Calculated properties

Mg on Al's site next to Si on Al's site in theta-Al2O3 in C2/m (in its lowest form at each charge) was studied in r2SCAN (remark: the pair may not be bound; one charge would lose its carrier to a band; not checked against measurements), where its transition level above valence band (0/-2) equals 5.70 eV, its pressure coefficient of the transition level's height above the valence band (0/-2) equals 23 meV/GPa and its pressure coefficient of the transition level's depth below the conduction band (0/-2) equals 22 meV/GPa.
Within DD-RSH-CAM, Ni on Al's site in Al7BN8 in Cm (an ordered alloy, on the 4b site with 4 N neighbours at a mean 1.90 Å) (remark: less sure for a partly filled d or f shell; a charge may not be stable; this method missed its lab check) is found to have a transition level above valence band (+3/+2) of 0.13 eV and a transition level below conduction band (+3/+2) of 5.76 eV.
Within HSE06, Sr on Hf's site next to interstitial Cu in monoclinic HfO2 in P21/c (in its lowest form at each charge) (remark: not checked against measurements) is found to have a transition level above valence band (+1/0) of 1.13 eV, a pressure coefficient of the transition level's height above the valence band (+1/0) of -2 meV/GPa and a pressure coefficient of the transition level's depth below the conduction band (+1/0) of 2 meV/GPa.
The Si-F pair (Si_C–Fᵢ) in 4H-carborundum (on the hexagonal site of C, net spin 1 μB at charge 0 and 0 μB at charge -1) was studied in HISS (remark: one charge is never the lowest (negative U); this method missed its lab check), where its transition level above valence band (0/-1) equals 1.42 eV and its transition level below conduction band (0/-1) equals 2.26 eV.
Within HISS, a Rh substitutional on Ga in gallium monophosphide (net spin 2 μB at charge 0 and 3 μB at charge -1, in a metastable form at charge 0) (remark: this method missed its lab check) is found to have a transition level above valence band (0/-1) of 0.95 eV and a transition level below conduction band (0/-1) of 1.60 eV.
Within r2SCAN with HSE06 band edges, a K substitutional on B in c-boron nitride (remark: not converged with the cell's size; may be too deep; the host's gap may be too narrow) is found to have a transition level above valence band (+2/+1) of 1.05 eV and a transition level below conduction band (+2/+1) of 4.74 eV.
Within HSE06, Sn on In's site in InAl3As4 in P-43m (an ordered alloy) (remark: a charge may not be stable; this method missed its lab check) is found to have a transition level above valence band (+1/0) of 2.02 eV, a transition level below conduction band (+1/0) of 0.13 eV, a transition level above valence band (0/-1) of 2.08 eV and a transition level below conduction band (0/-1) of 0.07 eV.
Within G0W0@r2SCAN + r2SCAN relaxation energies, the Ta interstitial in wurtzite beryllium monoxide (remark: a lower state may be missing; spin-orbit coupling matters here, and is left out; less sure for a partly filled d or f shell; an unsure finite-size correction; the host's gap may be too narrow; the guest may have taken a host atom's site; not converged with the cell's size; not checked against measurements) is found to have a transition level above valence band (+5/+4) of 2.98 eV.